Computed values

Task: estimate the r²SCAN+U+rVV10 result for Ni$_{2}$PdSnO$_{5}$ in #1.
Answer: magnetic moment 0.09 μB per atom

Task: estimate the r2SCAN result for Al3BC3 in Pnma.
Answer: magnetic moment 0.00 μB per atom

Task: estimate the r²SCAN+U+rVV10 result for Cu$_{2}$ZnSi$_{4}$CO$_{12}$F$_{2}$ in #2 (remark: the magnetic order is undecided).
Answer: magnetic moment 0.09 μB per atom

Task: estimate the r2SCAN result for Hf2GeN4 in Pnma.
Answer: magnetic moment 0.00 μB per atom

Q: What does r2SCAN give for La$_{3}$Y$_{2}$Si$_{5}$ in #15?
A: The magnetic moment is 0.03 μB per atom.

Q: What does r²SCAN+rVV10 give for RhGa$_{3}$P$_{2}$ in #36?
A: The magnetic moment is 0.00 μB per atom.

Q: What does r²SCAN+U give for chalcocyanite (cupric sulfate)?
A: The magnetic moment is 0.00 μB per atom.

Q: What does r²SCAN+U give for Ni$_{2}$ZrO$_{4}$ in #1?
A: The magnetic moment is 0.19 μB per atom.

Q: What does r2SCAN give for Sc$_{4}$AlN$_{5}$ in #87?
A: The magnetic moment is 0.00 μB per atom.

Task: estimate the r²SCAN+rVV10 result for SnIr2O7 in Pm (remark: the magnetic order is undecided).
Answer: magnetic moment 0.03 μB per atom

Task: estimate the r²SCAN+rVV10 result for Ga$_{3}$Te$_{2}$ in #164.
Answer: magnetic moment 0.00 μB per atom

Task: estimate the r2SCAN result for ThFe$_{4}$Ni$_{8}$ in #139.
Answer: magnetic moment 1.17 μB per atom

Task: estimate the HSEsol result for NaBaAs in #194.
Answer: magnetic moment 0.00 μB per atom

Q: What does r2SCAN give for Y$_{2}$Si$_{5}$ in #166?
A: The magnetic moment is 0.00 μB per atom.

Q: What does r2SCAN give for InBS3 in P-1?
A: The magnetic moment is 0.00 μB per atom.

Task: estimate the r2SCAN result for ZnMo$_{2}$O$_{7}$ in #15.
Answer: magnetic moment 0.00 μB per atom

Task: estimate the r²SCAN+rVV10 result for HgThMoSe6 in Pc.
Answer: magnetic moment 0.00 μB per atom

Q: What does r²SCAN+rVV10 give for PbZr$_{3}$O$_{2}$ in #194?
A: The magnetic moment is 0.00 μB per atom.

Task: estimate the r²SCAN+U+rVV10 result for Cu$_{7}$MgO$_{8}$ in #2 (remark: the magnetic order is undecided).
Answer: magnetic moment 0.06 μB per atom

Q: What does rev-vdW-DF2 give for PoTeSe in #31?
A: The magnetic moment is 0.00 μB per atom.

Task: estimate the r²SCAN+rVV10 result for GeSi$_{2}$Se$_{6}$ in #122.
Answer: magnetic moment 0.00 μB per atom

Q: What does r2SCAN give for Y$_{2}$MgPdO$_{5}$ in #7?
A: The magnetic moment is 0.00 μB per atom.

Q: What does r2SCAN give for Sr$_{4}$O$_{3}$ in #47?
A: The magnetic moment is 0.00 μB per atom.

Task: estimate the r²SCAN+rVV10 result for Y$_{6}$As$_{5}$S in #151.
Answer: magnetic moment 0.00 μB per atom